Calculated properties

formula & space group & theory & remark & conduction-band effective mass [m_0] \\
\hline
Mg1 Se3 Zn2 & P31m, #157 & mBJ & - & 0.22 \\
Cs1 I5 In4 & I4/m, #87 & SG4 & - & 0.47 \\
Be1 Cu2 Sn1 Te4 & I$\bar{4}$, #82 & r²SCAN & doubtful: the gap is so narrow that the bands may be inverted & 0.19 \\
Al1 Bi1 Cd1 Te1 & R3m, #160 & r²SCAN & - & 0.03 \\
Na1 Sc1 Te2 & P$\bar{3}$m1, #164 & vdW-DF2 & - & 0.95 \\
Al1 Cd1 Cr1 F6 & P312, #149 & r²SCAN & - & 1.54 \\
Au1 K1 Se1 & Pnma, #62 & PBEsol & - & 0.40 \\
Al2 In2 N5 Sc1 & R3m, #160 & PBEsol & - & 0.20 \\
BeMgZn2Te4 & P-42m & HSE06 & - & 0.17 \\
PbCdZn6Se8 & P-42m & r²SCAN & - & 0.22 \\
Cd2 Hg1 Se4 Zn1 & R3m, #160 & r²SCAN & - & 0.06 \\
Br1 Cd1 Cl1 O2 Sr2 & I4mm, #107 & PBEsol+U & - & 0.30 \\